CoSe (space group #194); GGA-PBEsol; bulk modulus K 157 GPa
SrHfP2O8 (space group #164); PET-OMat-S (machine-learned potential); bulk modulus K 71 GPa
SrMg2P2O8 (space group #147); GGA-PBEsol; bulk modulus K 80 GPa
Sc2SnP (space group #166); HSE; bulk modulus K 82 GPa
Sc2InN3 (space group #47); GGA-PBEsol; bulk modulus K 201 GPa
BaTiAs2O8 (space group #147); GGA-PBEsol; bulk modulus K 42 GPa
GaP; GGA-PBEsol; bulk modulus K 85 GPa [measured: bulk modulus 91.43 GPa]
TaV3In2C2 (space group P3m1); PET-MAD-S 1.6 (machine-learned potential); bulk modulus K 139 GPa
NaGeP (space group #160); N12; bulk modulus K 42 GPa
TaTiSi2P2 (space group P4mm); GGA-PBEsol; bulk modulus K 168 GPa
KNa4CuO2Se (space group #123); N12; bulk modulus K 36 GPa
Al2Se3 (space group #44); PET-OMAD-S (machine-learned potential); bulk modulus K 29 GPa
Sc3CoIn2 (space group P4/mmm); PET-OMat-S (machine-learned potential); bulk modulus K 79 GPa
La2GeTiO6 (space group #148); MACE-MPA-0 (machine-learned potential); bulk modulus K 126 GPa
La3YO8 (space group #8); GGA-PBEsol; bulk modulus K 109 GPa
Ta8Co3Si (space group P422); GGA-PBEsol; bulk modulus K 235 GPa
Hf4RhAu (space group #123); PET-MAD-S 1.6 (machine-learned potential); bulk modulus K 129 GPa
GaAl2P2As (space group #44); PET-OMAD-S (machine-learned potential); bulk modulus K 76 GPa
Ti4AuInC2 (space group P-6m2); GGA-PBEsol; bulk modulus K 155 GPa
ordered In0.8Ga0.2Sb (space group #44); GGA-PBEsol; bulk modulus K 44 GPa
ordered Ta0.5Nb0.5As1.25P0.75 (space group #1); GGA-PBEsol; bulk modulus K 152 GPa
Cs2ScCl5 (space group P4/mmm); GGA-PBEsol; bulk modulus K 12 GPa
Ta3Te (space group #223); GGA-PBEsol; bulk modulus K 195 GPa
Sr2Pt2GaGe (space group #99); SevenNet-l3i5 (machine-learned potential) (remark: doubtful: it relaxed to a cell whose proportions differ from the given one's by over 8%); bulk modulus K 36 GPa
In2GaPAs2 (space group I-4m2); PET-MAD-S 1.6 (machine-learned potential); bulk modulus K 60 GPa
Ca2Zn2GeSn (space group P-6m2); GGA-PBEsol; bulk modulus K 48 GPa
MgLaAg2Cu2 (space group #164); HSE; bulk modulus K 66 GPa
ZrWNb2 (space group Fm-3m); GGA-PBEsol; bulk modulus K 183 GPa
MgLaAu2Zn2 (space group #164); GGA-PBEsol; bulk modulus K 87 GPa
Rb2AlH5 (space group #123); GGA-PBEsol; bulk modulus K 21 GPa
CsLi2Sb (space group #59); PET-OMat-S (machine-learned potential); bulk modulus K 15 GPa
SrMgO4 (space group #5); PET-MAD-S 1.6 (machine-learned potential); bulk modulus K 95 GPa